First-principles data

Within r2SCAN+rVV10//rev-vdW-DF2, CHNH₂* → CHNH* + H* on Al/Ir-terminated IrAl(110) (remark: the same calculation in rev-vdW-DF2 missed its lab check) is found to have a forward barrier E_a,fwd, referenced to the adsorbed reactant of 0.97 eV.